Crystal & Space group & Functional & Remark & Total magnetic moment per atom [μB/atom] \\
\hline
ZnAlON & Pmc21 & HSE06+D3 & - & 0.00 \\
SnSe5 & C2/m & r2SCAN+rVV10 & - & 0.00 \\
Ba2TaNb4O9 & P4/mmm & r²SCAN & - & 0.00 \\
Ta4VSi3 & I4/mcm & r²SCAN & - & 0.00 \\
NiPTe3 & C2/m & r2SCAN+rVV10 & - & 0.00 \\
Ba6Au3Sb & Amm2 & r²SCAN & - & 0.00 \\
Ce2(CN2)3 & C2/m & r2SCAN+rVV10 & the magnetic order is undecided & 0.00 \\
CsSH & P2_1/m & r2SCAN+rVV10 & - & 0.00 \\
CaCoOTe & P6_3mc & r2SCAN+U & - & 0.00 \\
ordered In0.75Al1.25O3 & Ia-3d & HSE06+D3 & - & 0.00 \\
KBaVO4 & Pnma & r2SCAN+rVV10 & - & 0.00 \\
PbCu2SiS4 & P3_221 & r2SCAN+rVV10 & - & 0.00 \\
AgIn3Sb2Te2 & P-4m2 & r2SCAN+rVV10 & - & 0.00 \\
Ba2AlSe4 & P2_1/c & r2SCAN+rVV10 & - & 0.00 \\
Sr2PdAl2 & Immm & r²SCAN & - & 0.00 \\
Ba8PbW16O51(TeO3)7 & Cm & r²SCAN & - & 0.00 \\